## reaction SiCH2CHCH2* → CH2CHCH2* + Si* on Si-terminated PtSi(011) (axes b < a < c)
optB88-vdW//rev-vdW-DF2 results
remark: the same calculation in rev-vdW-DF2 missed its lab check
activation energy from the adsorbed reactant: 0.63 eV

## Si(CH3)3(OC(CH3)(CHC(CH3)(O))) adsorbed on Ir(111)
detailed balance with unit sticking on r²SCAN+rVV10//rev-vdW-DF2 results
remark: the same calculation in rev-vdW-DF2 missed its lab check on binding energies
log10(k_des/s⁻¹) at 200 °C: -8.1
log10(k_des/s⁻¹) at 300 °C: -3.0
log10(k_des/s⁻¹) at 400 °C: 0.5

## amorphous InGaZnO4, O atom (bonded to 3 Ga; 3.04 Å from the defect) at interstitial H (charge -1; as a hydroxyl; nearest metals Ga at 2.5 Å, Ga at 2.5 Å, Ga at 2.8 Å, Ga at 2.9 Å and In at 3.0 Å)
DFT-r2SCAN results
remark: such values missed their lab check; a learned potential made the glass; metals trap two of the electrons, and in HSE06 such forms are almost never as stable as charge +1; includes a lasting rearrangement of the glass
¹⁷O QCC (C_Q): 3.85 MHz
electric field gradient asymmetry parameter: 0.76

## F⁻-induced Si–N bond scission in Si(NH2)3-NHSiF3 (a cluster representing silicon nitride) in water, plus 3 explicit H2O, etchant conc. 1 M, proceeding associatively
ωB97M-V/SMD//B3LYP-D4 results
remark: this method missed its lab check
electronic energy ΔE of the prereaction complex referenced to the free reactants: -45.0 kJ/mol
electronic energy of the first saddle point (Si–F bond formation) measured from the separated reactants: -17.8 kJ/mol
electronic energy of the intermediate (IM, adduct) relative to the separated-reactant asymptote: -39.1 kJ/mol
electronic energy of TS2 (Si-N bond cleavage) relative to the separated reactants: 12.0 kJ/mol
E_elec(PC) rel. to isolated reactants: -58.1 kJ/mol

## Mg/Zr co-substituted wurtzite AlN with cation-site fractions of 16.7% Mg and 16.7% Zr, (0001) layer biaxially strained by 0%, one Al32Mg8Zr8N48 quasirandom cell, no configurational averaging
r²SCAN+rVV10 results
density: 3.709 g/cm³
ω_eff,⊥ of the polar phonons (⊥ c): 600 1/cm
effective frequency of polar phonons polarized along c: 489 1/cm

## dissociative ionization of gaseous AuO by electron impact to give Au + O⁺ + 2 e⁻
CCSD(T)//ωB97X-D3(BJ) results
remark: not checked against measurements; includes a large, rough spin-orbit shift
thermochemical threshold at 0 K: 15.69 eV

## amorphous Al2O3 with 7.2 OH per nm², reaction O-H* + MoO2Cl2 → O-MoO2Cl* + HCl at a full inhibitor layer of hexamethyldisilazane (bound by SiMe3(NHSiMe3) + H* → SiC3H9* + SiC3H11N; 2.7 per nm²), 1.11 nm² cell
r²SCAN+rVV10 results
remark: not checked against measurements; from a constrained structure, not a true saddle; one patch of a glass that a learned potential made; the products lie above the transition state; the slab has a lower form
transition-state energy relative to the separated reactants: -0.12 eV

## otherwise H-passivated Si(001)-2×1 surface with rebonded SB steps, reaction SiH3Cl(g) → SiH3* + Cl* (dissociative adsorption) at two neighbouring rebonded atoms at a step's foot (bare Si and bare Si), A = 4.73 nm² per surface cell
transition-state theory on HSE06-D3(BJ)//r²SCAN+rVV10 results
remark: r2SCAN+rVV10 missed its lab check on barriers
log10 k (s⁻¹) for barrier crossing from the adsorbed state, 800 °C: 11.0
log10 k (s⁻¹) for barrier crossing from the adsorbed state, 1000 °C: 11.1